hydroxylated monoclinic HfO2(-111), with 2.3 terminal OH and 2.3 bridging OH per nm², reaction O-TaCl4* + H2O → O-TaCl3(OH)* + HCl (co-reactant's ligand exchange; following O-H* + TaCl5 → O-TaCl4* + HCl; the grafted Ta is bonded to two O of the surface), 1.31 nm² cell by r2SCAN+rVV10 (remark: the reference surface relaxed to a lower form; the saddle covers only part of the step; the surface rearranged as it relaxed; so low a frequency is only rough) -> lower bound on the imaginary frequency of the transition state 37 cm-1
amorphous Si2N2O with NH2, OH and NH surface densities of 1.7, 3.4 and 3.4 nm⁻², respectively, etch step (*N)(*O)2Si(NH2) + HCl(g) → (*N)(*O)2SiCl + NH3(g) (HCl replacing NH2), at the Si that starts bonded to O at 1.63, O at 1.64, N at 1.71 and N at 1.72 Å, whose 1.71 Å bond breaks, 1.18 nm² cell by r2SCAN+rVV10 (remark: one patch of a glass that a learned potential made; one site of one small amorphous model; the saddle covers only a later part of the step; the surface is metastable, as it has a lower form; so low a frequency is only rough) -> lower bound on the imaginary frequency of the transition state 50 cm-1
(101) surface of α-cristobalite SiO2 with 4.9 Q³ silanols per nm², reaction Al-O-H* + SiMe3(NMe2) → Al-O-SiMe3* + HNMe2 (next cycle's ligand exchange; following O-H* + AlMe3 → O-AlMe2* + CH4 and then O-AlMe2* + H2O → O-AlMe(OH)* + CH4 and then O-AlMe(OH)* + H2O → O-Al(OH)2* + CH4; the grafted Al is bonded to one O and one OH of the surface), 1.63 nm² cell by r2SCAN+rVV10 (remark: the saddle covers only a later part of the step; the starting surface has a lower form; so low a frequency is only rough) -> lower bound on the imaginary frequency of the transition state 95 cm-1
(2×1)-reconstructed Ge(100) surface with each dimer atom capped by a single H, etch step (*Ge)2GeI2 → the surface without it + GeI2(g) (GeI2 leaving; once the site has reacted with 1 HI), 1.28 nm² cell by r2SCAN+rVV10 (remark: the saddle may be that of another motion; so low a frequency is only rough) -> lower bound on the imaginary frequency of the transition state 28 cm-1
(100) surface of Si0.5Ge0.5 in the 2×1 reconstruction with one H at each end of every dimer, etch step (*Ge)2(*SiH)Ge• + IF5(g) → (*Ge)2(*SiH)GeF + IF4(g) (the dangling bond taking F from IF5), 1.22 nm² cell by r2SCAN+rVV10 (remark: one random arrangement of the alloy; so low a frequency is only rough) -> lower bound on the imaginary frequency of the transition state 169 cm-1
GaN(10-10) with coadsorbed NH2 (one on each surface Ga) and H (one on each surface N), etch step *NH + HBr(g) → Br (held as an anion, near the surface but with no covalent bond to it) + *NH-H (HBr splitting its H-Br bond), 0.99 nm² cell by r2SCAN+rVV10 (remark: the saddle covers only a later part of the step; the saddle may be that of another motion; so low a frequency is only rough) -> lower bound on the imaginary frequency of the transition state 78 cm-1